{"compound": "FeMoTi6", "space_group": "I4/mmm, #139", "method": "hybrid DFT (HSE06)", "calculated band gap [eV]": 0.00}
{"compound": "Ga3Ni2Mg2", "space_group": "C2/m, #12", "method": "DFT (PBEsol)", "calculated band gap [eV]": 0.00}
{"compound": "rorisite (CaFCl)", "space_group": "P4/nmm", "system": "+1.2% biaxial strain in the (001) plane", "method": "DFT (PBEsol)", "calculated band gap [eV]": 5.53}
{"compound": "CdZn3Mg4Se8", "space_group": "C2, #5", "system": "[001] axis strained uniaxially by +3%", "method": "hybrid DFT (HSE06)", "calculated band gap [eV]": 2.74}
{"compound": "CdMg2S2Te", "space_group": "Cmc21, #36", "method": "hybrid DFT (HSE06)", "calculated band gap [eV]": 3.10}
{"compound": "GaBN2", "space_group": "P-6m2", "system": "at 3 GPa", "method": "GW (G0W0@r2SCAN)", "calculated band gap [eV]": 2.44}
{"compound": "BaSrMnSbO6", "space_group": "F-43m", "method": "DFT (LDA)", "calculated band gap [eV]": 0.00}
{"compound": "BiTiZr2", "space_group": "Cmcm, #63", "system": "[001] axis strained uniaxially by -1.5%", "method": "DFT (PBEsol)", "calculated band gap [eV]": 0.00}